compound & space group & system & theory & remark & result \\
\hline
scandium gallium oxide Sc3GaO6 & Ia-3, No. 206 & - & r2SCAN & - & calculated Eg^dir 3.29 eV \\
Tb-Pt-Zn compound Tb2PtZn & Fm-3m, No. 225 & (110)-oriented surface & r2SCAN & - & work function 3.30 eV \\
Nb-Ru compound NbRu & Immm, No. 71 & non-spin-polarized & r2SCAN & - & enthalpy of formation -0.31 eV atom⁻¹ \\
Ba24Cr7O48Se & Cm, No. 8 & - & r2SCAN & - & enthalpy of formation -2.58 eV atom⁻¹ \\
ordered Y2Se2.5S0.5 & C2/m, No. 12 & - & r2SCAN+rVV10 & - & D_calc 4.68 g/cm^3; ΔE vs. competing phases 93 meV/atom; cohesive energy Ec 5.54 eV atom⁻¹ \\
Y-Mg-Ni compound Y2MgNi2 & P4/mbm, No. 127 & (201)-oriented surface, non-spin-polarized & r2SCAN & - & surface energy σ 1.17 J m⁻² \\
scandium iron iridium boride Sc2FeIr5B2 & P4/mbm, No. 127 & - & r2SCAN & - & bulk modulus B 251 GPa \\
half-Heusler LiZnAs & F-43m & (110) surface & r2SCAN & on (110), next to As, Li and Zn & r2SCAN dissociative adsorption energy of H2 (adjacent fragments) 0.38 eV \\
NiO6Si2Zn & C2/c, No. 15 & (010)-oriented surface & r2SCAN+rVV10 & about 0.6 eV more on a face of like energy & semilocal EA 3.48 eV; ionisation energy I at the semilocal level 6.71 eV \\
vanadium nickel silicide V6Ni16Si7 & Fm-3m, No. 225 & (111)-oriented surface & r2SCAN & - & *H2O adsorption energy ΔE from r2SCAN -0.88 eV; *NH3 adsorption energy ΔE from r2SCAN -1.22 eV; ΔEad(H2O) − ΔEad(NH3) from DFT with r²SCAN 0.34 eV \\
post-perovskite CaO3Rh & - & neutral O vacancy defect & r2SCAN with the RPA's correction & - & RPA-corrected E_f(V_O) 3.10 eV \\
AgAsGa2Se2 & I-4m2, No. 119 & - & a fit to the RPA's screening (on r2SCAN's bands) & - & inverse screening length 1.20 Å⁻¹ \\